crystal; space group; functional; remark; energy of mixing from Ti3Fe2Zn and Ti3Co2Zn in the P4/mmm structure [meV/atom]
Ti3FeCoZn; I4/mmm, #139; r²SCAN; doubtful: the cell and its end members may not have kept one structure; -67.69